* MoOCl4 on the 2×1 reconstructed Si(100) surface terminated by one Cl per dimer atom, undissociated, 0.85 molecules/nm²: HSE06-D3//r2SCAN+rVV10 (remark: not checked against measurements; the gap nearly closes, so it's sensitive to the cell and method) adsorption energy (negative if bound) -0.57 eV
* (benzene)(1,3-cyclohexadiene)ruthenium adsorbed on amorphous SiO2 with 4.1 Si-CH3 per nm², undissociated, 0.69 molecules/nm²: r2SCAN+rVV10 (remark: not checked against measurements; one small patch, and a learned potential made the glass) adsorption energy (negative if bound) -0.60 eV